Simulation summary

crystal, symmetry, method, remark, mixing enthalpy with respect to Pm-3m NaZnH₃ and Pm-3m NaHgH₃ [meV atom⁻¹]
Na2ZnHgH6, Fm-3m, LDA, doubtful: it includes the strain energy of another functional's geometry, 16.73